First-principles data

compound & method & remark & log10 k∞ (s⁻¹) at 200 °C & log10 k∞ (s⁻¹) at 300 °C & log10 k∞ (s⁻¹) at 400 °C \\
\hline
gas-phase reaction InH2(OEt) → InH + EtOH & transition-state theory on r2SCAN-D4//PBE0-D3(BJ) & not checked against measurements & -5.0 & -1.8 & 0.4 \\
gas-phase reaction ZrCl3(OMe) → ZrHCl3 + HCHO & transition-state theory on CCSD(T)//PBE0-D3(BJ) & not checked against measurements; the saddle lies below the separated products & -14.2 & -9.3 & -5.8 \\
gas-phase reaction TiCl3(NHMe) → TiHCl3 + HN=CH2 & transition-state theory on r2SCAN-D4//PBE0-D3(BJ) & not checked against measurements; the saddle lies below the separated products & -11.2 & -7.0 & -4.0 \\
gas-phase reaction SnH3(NEtMe) → SnH4 + MeN=CHMe & transition-state theory on ωB97M-V//PBE0-D3(BJ) & not checked against measurements & -14.9 & -10.0 & -6.5 \\
gas-phase reaction SiH3(NEt2) → SiH3(NHEt) + C2H4 & transition-state theory on PBE0-D3(BJ) & not checked against measurements & -18.1 & -12.6 & -8.7 \\
gas-phase reaction PH2(OiPr) → PH3 + Me2CO & transition-state theory on r2SCAN-D4//PBE0-D3(BJ) & not checked against measurements & -18.8 & -13.2 & -9.2 \\
gas-phase reaction Zr(vinyl)(NMe2)3 → ZrH(NMe2)3 + C2H2 & transition-state theory on CCSD(T)//PBE0-D3(BJ) & not checked against measurements & -7.8 & -4.1 & -1.5 \\
gas-phase reaction Si(NMe2)3(NEtMe) → Si(NHMe)(NMe2)3 + C2H4 & transition-state theory on ωB97M-V//PBE0-D3(BJ) & not checked against measurements & -18.6 & -13.0 & -9.1 \\
gas-phase reaction HfCl3(OEt) → HfCl3(OH) + C2H4 & transition-state theory on ωB97M-V//PBE0-D3(BJ) & not checked against measurements & -15.2 & -10.1 & -6.5 \\
gas-phase reaction La(NEt2)3 → LaH(NEt2)2 + EtN=CHMe & transition-state theory on ωB97M(2)//PBE0-D3(BJ) & not checked against measurements; the saddle lies below the separated products & 0.8 & 4.3 & 6.2 \\
gas-phase reaction AlCl2(OEt) → AlCl2(OH) + C2H4 & transition-state theory on ωB97M(2)//PBE0-D3(BJ) & not checked against measurements & -15.7 & -10.7 & -7.1 \\
gas-phase reaction Hf(tBu)(NMe2)3 → HfH(NMe2)3 + Me2C=CH2 & transition-state theory on ωB97M(2)//PBE0-D3(BJ) & not checked against measurements & -3.0 & -0.1 & 1.9 \\